First-principles data

DFT-PBEsol predicts that the neutral Va_Pt defect (10-fold site) in SnPt3La in P4mm, #99 (pure-element reservoirs, 30-atom supercell) has a formation energy of 1.66 eV. DFT-r2SCAN gives the neutral In_Hf defect in InPt4Hf in P21/m, #11 (pure-element reservoirs, 24-atom supercell) a formation energy of 2.58 eV. BEEF-vdW gives the neutral Va_As defect (site 2 of 4) in Ga3PAs2 in Pm, #6 (pure-element reservoirs, 24-atom supercell) a formation energy of 2.66 eV. SevenNet-l3i5 (machine-learned potential) predicts that a neutral O vacancy (4-fold site) in Sr3Sc2Cu2O5Se2 in I4/mmm (28-atom cell, from the pure elements) has a formation energy of 6.11 eV. DFT-PBEsol gives the neutral H_i defect in Sn4AgMg5 in P4/mmm, #123 (pure-element reservoirs, 40-atom supercell) a formation energy of 0.56 eV. DFT-PBEsol gives the neutral Va_Pd defect (12-fold site) in SnPd5Y in P4/mmm, #123 (pure-element reservoirs, 28-atom supercell) a formation energy of 1.83 eV. DFT-HSE06 gives the neutral Va_Ge defect in Sc4GeAsTe2 in P2/m, #10 (pure-element reservoirs, 32-atom supercell) (remark: doubtful: it includes the strain energy of another functional's geometry) a formation energy of 3.18 eV. optB88-vdW gives the neutral Va_Te defect in InLa5Te4 in I4/m, #87 (pure-element reservoirs, 30-atom supercell) a formation energy of 4.22 eV. r2SCAN+rVV10 gives a neutral In vacancy in Zr6MnIn2 in P-62m (27-atom cell, from the pure elements) a formation energy of 3.07 eV. DFT-PBEsol gives a neutral La vacancy (site 1 of 2) in La3Cu4Zn7 in C2/m (28-atom cell, from the pure elements) (remark: doubtful: it relaxed to a cell whose proportions differ from the given one's by over 8%) a formation energy of 2.89 eV. rev-vdW-DF2 predicts that a neutral O interstitial in Sb4Se3 in R-3m (28-atom cell, Se-rich) has a formation energy of -1.01 eV. optPBE-vdW predicts that the neutral Va_Pt defect (site 1 of 4) in BiPt9Hf2 in P4/mmm, #123 (pure-element reservoirs, 24-atom supercell) (remark: doubtful: it includes the strain energy of another functional's geometry) has a formation energy of 0.24 eV. r2SCAN+SOC gives a neutral Ta-on-Nb antisite in Ti2Ta4Nb in P-1 (35-atom cell, from the pure elements) (remark: doubtful: it includes the strain energy of another functional's geometry) a formation energy of 0.07 eV. DFT-PBEsol predicts that the neutral Va_Zn defect in ZnPtCoMn in F-43m, #216 (pure-element reservoirs, 32-atom supercell) has a formation energy of 2.48 eV. BEEF-vdW gives a neutral W vacancy in WB4 in P63/mmc (40-atom cell, W-rich) (remark: doubtful: it includes the strain energy of another functional's geometry) a formation energy of 5.82 eV. DFT (LDA) predicts that the neutral Si_Mg defect in Al3RhMg3Si2 in P31m, #157 (pure-element reservoirs, 54-atom supercell) (remark: doubtful: it includes the strain energy of another functional's geometry) has a formation energy of 0.93 eV. DFT (LDA) gives the neutral Va_Ge defect in GeSi5 in P63mc, #186 (supercell size: 48 atoms, chemical potential limit: Ge-rich) (remark: doubtful: it includes the strain energy of another functional's geometry) a formation energy of 3.48 eV. PET-OMAD-S (machine-learned potential) gives a neutral Zr-on-Hf antisite (site 4 of 4) in Hf4ZrS8Te2 in P3m1 (45-atom cell, from the pure elements) (remark: doubtful: it includes the strain energy of another functional's geometry) a formation energy of -0.08 eV. DFT-r2SCAN predicts that the neutral Ar_i defect in SiO2 in Cmc21, #36 (supercell size: 24 atoms, chemical potential limit: O-rich) has a formation energy of 0.14 eV. DFT-r2SCAN predicts that the neutral Va_Bi defect in BiAgBa in P-6m2, #187 (pure-element reservoirs, 24-atom supercell) has a formation energy of 2.86 eV. DFT-HSE06 predicts that a neutral Pd interstitial in Ba6PdAu2Ag in R3 (30-atom cell, from the pure elements) (remark: doubtful: it includes the strain energy of another functional's geometry) has a formation energy of -1.03 eV. SevenNet-0 (machine-learned potential) gives the neutral F_i defect in HgAcO6I in P312, #149 (pure-element reservoirs, 27-atom supercell) a formation energy of -1.23 eV. DFT-PBEsol predicts that the neutral Ge_i defect in SnGe5Si8 in R3m, #160 (pure-element reservoirs, 42-atom supercell) has a formation energy of 2.00 eV. DFT-PBEsol predicts that neutral vanadium on the gold site in Au2VNb2 in I4/mmm, #139 (pure-element reservoirs, 25-atom supercell) has a formation energy of 1.13 eV.